Simulation summary

Cu(111) (clean surface), reaction [C4H9O3P]H* + HfI4 → [C4H9O3P]HfI3* + HI at a full inhibitor layer of butylphosphonic acid (bound by BuPO3H2 → PC4H10O3* + ½ H2; 5.4 per nm²), 1.48 nm² supercell, gas pressure 10 Pa by transition-state theory on rev-vdW-DF2//r²SCAN+rVV10 (remark: not checked against measurements; from a constrained structure, not a true saddle; with estimated vibrations) → log10 of the rate constant of the reaction from the adsorbed state in s⁻¹ (250 °C) -24.4